{"formula": "trigonal CuAuSn2 intermetallic", "sg": "P-3m1", "xc": "r2SCAN meta-GGA", "shear modulus [GPa]": 33.1, "E [GPa]": 88.4, "Poisson's coefficient ν": 0.33, "volumetric mass density [g/cm3]": 10, "inverse volume compressibility [GPa]": 88.7, "elastic anisotropy index Aᵁ": 1.0}
{"formula": "tetragonal Co5Ir4 intermetallic", "sg": "I4/mmm", "xc": "r2SCAN meta-GGA", "on-site magnetic moment m_Ir [μB]": 0.49}